We ran PBEsol+DMFT on Ta4WRu (space group P4/mmm, tetragonal) and found that its largest persistent d-electron local moment in the paramagnet is 0.065 μB, its max. instantaneous d moment is 1.500 μB and its quasiparticle mass enhancement is 1.023.
When HfW2VC4 (space group P4/mmm, tetragonal) is calculated with PBEsol+DMFT, the largest persistent d-electron local moment in the paramagnet is 0.319 μB, the max. instantaneous d moment is 1.816 μB and the quasiparticle mass enhancement is 1.162.
We ran PBEsol+DMFT on RbCrS2 (space group R3m, rhombohedral) (+2% biaxial strain in the (10-10) plane, other dimensions held) and found that its largest persistent d-electron local moment in the paramagnet is 3.178 μB and its max. instantaneous d moment is 3.373 μB.
When Pd4SO3 (space group I-42m, tetragonal) is calculated with PBEsol+DMFT, the largest persistent d-electron local moment in the paramagnet is 0.029 μB, the max. instantaneous d moment is 0.897 μB and the quasiparticle mass enhancement is 1.127.
When VTa (space group Cmmm) (on the lattice of VMo) is calculated with PBEsol+DMFT, the largest persistent d-electron local moment in the paramagnet is 0.362 μB, the max. instantaneous d moment is 1.889 μB and the quasiparticle mass enhancement is 1.260.
We ran PBEsol+DMFT on ZnV2O6 (space group C2, monoclinic) (-1.5% biaxial strain in the (100) plane) and found that its largest persistent d-electron local moment in the paramagnet is 0.028 μB and its max. instantaneous d moment is 1.466 μB.
When Mn2PtNi9 (space group P-3m1, trigonal) is calculated with PBEsol+DMFT, the largest persistent d-electron local moment in the paramagnet is 3.638 μB and the max. instantaneous d moment is 3.775 μB.
We ran PBEsol+DMFT on Ti3Zn2In (space group Cmmm, orthorhombic) and found that its largest persistent d-electron local moment in the paramagnet is 0.497 μB, its max. instantaneous d moment is 1.753 μB and its quasiparticle mass enhancement is 1.538.
We ran PBEsol+DMFT on RuPtZnAl (space group F-43m, cubic) and found that its largest persistent d-electron local moment in the paramagnet is 0.075 μB, its max. instantaneous d moment is 1.360 μB and its quasiparticle mass enhancement is 1.126.
We ran PBEsol+DMFT on Cr3Si (space group Pm-3n) and found that its largest persistent d-electron local moment in the paramagnet is 0.145 μB, its max. instantaneous d moment is 1.922 μB and its quasiparticle mass enhancement is 1.242.
We ran PBEsol+DMFT on WFe2Ni (space group P4/mmm, tetragonal) (at 5 GPa) and found that its largest persistent d-electron local moment in the paramagnet is 0.594 μB, its max. instantaneous d moment is 1.855 μB and its quasiparticle mass enhancement is 1.800.
We ran PBEsol+DMFT on HfMoZn4 (space group F-43m) and found that its largest persistent d-electron local moment in the paramagnet is 0.244 μB, its max. instantaneous d moment is 1.786 μB and its quasiparticle mass enhancement is 1.131.
We ran PBEsol+DMFT on BaNi3Ag2 (space group P6/mmm) and found that its largest persistent d-electron local moment in the paramagnet is 0.303 μB, its max. instantaneous d moment is 0.979 μB and its quasiparticle mass enhancement is 2.328.
When MnZnSi (space group I4/mmm, tetragonal) is calculated with PBEsol+DMFT, the largest persistent d-electron local moment in the paramagnet is 0.479 μB, the max. instantaneous d moment is 1.901 μB and the quasiparticle mass enhancement is 1.523.
When VGe3S8 (space group Immm) is calculated with PBEsol+DMFT (remark: not the ground state), the largest persistent d-electron local moment in the paramagnet is 0.566 μB, the max. instantaneous d moment is 1.821 μB and the quasiparticle mass enhancement is 1.700.
When CoWMo6 (space group C2/m, monoclinic) is calculated with PBEsol+DMFT (remark: not the ground state), the largest persistent d-electron local moment in the paramagnet is 0.972 μB, the max. instantaneous d moment is 1.751 μB and the quasiparticle mass enhancement is 1.772.